DFT results

ordered NiGe0.5Si0.5 [No. 26]
functional: DFT (LDA)
density of states within about 0.2 eV of the Fermi level: 0.298 states/eV per atom

MgV2Rh3 [No. 123], (101) surface, film thickness 10.9 Å
functional: optB88-vdW
density of states within about 0.2 eV of the Fermi level: 0.911 states/eV per atom

BaRh2Sb [No. 166], (11-20) surface, film thickness 6.7 Å
functional: DFT-r2SCAN
density of states within about 0.2 eV of the Fermi level: 0.487 states/eV per atom

Ba5Mg4Ga, (110) film, about 9 Å thick ({110} on the underlying cubic axes), with Al for the outermost Ga
functional: DFT-r2SCAN
density of states within about 0.2 eV of the Fermi level: 0.999 states/eV per atom

Ti5PdSb2 [No. 140], (101) surface, film thickness 11.5 Å
functional: DFT-HSE06
density of states within about 0.2 eV of the Fermi level: 0.649 states/eV per atom

MgAg3ZnGa [No. 11], (100) surface, film thickness 14.8 Å
functional: DFT-HSE06
remark: doubtful
density of states within about 0.2 eV of the Fermi level: 0.291 states/eV per atom

TiVN [No. 156]
functional: optB86b-vdW
density of states within about 0.2 eV of the Fermi level: 0.423 states/eV per atom
mean Fermi velocity: 2.177 10⁵ m/s

Ti5O2, thin (001)-oriented layer, thickness ≈ 8 Å, Zr substituted for the outermost Ti
functional: DFT-PBEsol
density of states within about 0.2 eV of the Fermi level: 0.850 states/eV per atom

SrAu5Zn, thin (100)-oriented layer, thickness ≈ 11 Å, Pt substituted for the outermost Au
functional: MS-B86bl
remark: doubtful
density of states within about 0.2 eV of the Fermi level: 0.305 states/eV per atom

ScHfCu [P4/nmm]
functional: rev-vdW-DF2
density of states within about 0.2 eV of the Fermi level: 1.258 states/eV per atom

Cu5In [No. 189], (10-10) surface, film thickness 11.9 Å
functional: SG4
remark: doubtful
density of states within about 0.2 eV of the Fermi level: 0.426 states/eV per atom

A15 Mo, (001) surface, film thickness 10.6 Å
functional: DFT-r2SCAN
density of states within about 0.2 eV of the Fermi level: 0.814 states/eV per atom